DFT results

| Crystal | Symmetry | System | Functional | Remark | Sr 3d BE shift referenced to the strontium-on-hafnium defect with charge -2 [eV] |
|---|---|---|---|---|---|
| ordered Hf0.5Zr0.5O2 | Pc | defect pair of a Sr dopant on a Hf site and a Si dopant on a Hf site, polar orthorhombic phase, Hf and Zr in alternate (001) planes, charge -2, atom: Sr with 8 O at 2.35 to 3.02 Å, part of the defect | HSE06 ΔSCF on r2SCAN geometries | such values missed their lab check, which had only other elements | 0.60 |
| monoclinic hafnia | P2_1/c | defect pair of a Sr dopant on a Hf site and a Ba dopant on a Hf site, charge -2, on the O site with 3 Hf at 2.04 to 2.14 Å, atom: Sr with 7 O at 2.27 to 2.88 Å, part of the defect | HSE06 ΔSCF on r2SCAN geometries | such values missed their lab check, which had only other elements | 0.80 |